Computed values

hexagonal Ru [P63/mmc], substitutional magnesium, periodic simulation cell of 96 sites by r2SCAN -> middle eigenvalue of the elastic dipole Pij 3.5 eV, highest eigenvalue of the force-dipole tensor 8.2 eV